Calculated properties

DFT (r2SCAN) gives Ti2GeSi3 [C222_1] an orientation-averaged linear expansion coefficient α(300 K) of 10.4 ×10⁻⁶ K⁻¹, an average linear CTE (300–1000 K) of 11.4 ×10⁻⁶ K⁻¹, a mean linear CTE at room temperature (full QHA) of 10.9 ×10⁻⁶ K⁻¹, an electronic component αe of the coefficient of thermal expansion of 0.1 ×10⁻⁶ K⁻¹, a mean Gruneisen coefficient γ(300 K) of 1.67 and a (∂P/∂T)_V at room temperature of 4.2 MPa/K.

r2SCAN+rVV10 predicts that ScSb3Te6 [R-3m] has an orientation-averaged linear expansion coefficient α(300 K) of 14.0 ×10⁻⁶ K⁻¹, an average linear CTE (300–1000 K) of 14.2 ×10⁻⁶ K⁻¹, a mean linear CTE at room temperature (full QHA) of 15.9 ×10⁻⁶ K⁻¹, a mean Gruneisen coefficient γ(300 K) of 0.90, a (∂P/∂T)_V at room temperature of 1.1 MPa/K and a volumetric expansion from zero-point vibrations relative to the static lattice of 0.28 % of volume.